First-principles data

crystal  symmetry  case  theory  remark  result
MoSe₄Ta  No. 8  point defect V_Se⁰ (site 1 of 4), 36-site supercell  rVV10  -  N(E) within ~0.4 eV of EF 0.479 states/eV per atom
AlMn₂V  No. 225  point defect Ni_Al, 25% Ni-doped  PBEsol  doubtful  N(E) within ~0.4 eV of EF 0.776 states/eV per atom; spin polarization near the Fermi level -50.84 %; net spin magnetisation per cell 10.65 Bohr magnetons; maximum site-projected spin moment 1.588 Bohr magnetons
HfSe₆TaZr  -  point defect V_Se⁰ (next to 1 Hf and 2 Zr) in a sheet, 27-site supercell  PBEsol  -  N(E) within ~0.4 eV of EF 0.396 states/eV per atom
Co₂PdSi₆  No. 164  -  r2SCAN  -  N(E) within ~0.4 eV of EF 0.256 states/eV per atom
Li₆Pb₂Pt  No. 189  -  PBEsol  doubtful  N(E) within ~0.4 eV of EF 0.256 states/eV per atom
SrRuO₃ (monostrontium ruthenate)  No. 63  -  PBEsol  -  N(E) within ~0.4 eV of EF 0.647 states/eV per atom
CuNiZn₂  No. 47  point defect Co_Cu, 12.5% Co-doped, -2.4% (010) epitaxial strain ({001} in tetragonal indexing)  PBE  doubtful: the average over energy may be far from the value at the Fermi level itself, and can even change the other way  N(E) within ~0.4 eV of EF 0.416 states/eV per atom
Nb4Zn3Al6Si3  Pmm2  -  LDA (VWN)  -  N(E) within ~0.4 eV of EF 0.276 states/eV per atom